First-principles data

Q: What does r2SCAN+rVV10 give for Pd(001) on a Nb$_2$O$_5$(100) substrate (remark: this method failed a lab check: a work of adhesion's change between two substrates)?
A: The work of separation is 1.21 J/m^2, the adhesion work (no more than twice the surface energy of the metal) is 1.21 J/m^2 and the contact angle is 115 degrees.

Task: estimate the r2SCAN+rVV10 result for GeTe(11$\bar{2}$0) (R3m) with a La$_2$Hf$_2$O$_7$(110) (Fd$\bar{3}$m) overlayer.
Answer: work of separation 0.525 J/m^2, shortest interatomic distance across the interface 1.85 Å and interface dipole (ID) -1.31 eV